## reaction Co(acac)2* → Co(acac)* + acac* on Si-terminated CoSi2(111) precovered with 6.1 Co per nm², 1.49 nm² cell, acac: acetylacetonate
rev-vdW-DF2 results
remark: the barrier may be too high, as the path starts above the reactants' lowest state
Co-O bond length in the transition state (breaking bond): 2.12 Å
absolute value of the transition-state imaginary frequency, frozen slab: 48 1/cm
Q_ads^TS (Bader, net): -0.63 e
ZPVE correction to the forward barrier height: -0.09 eV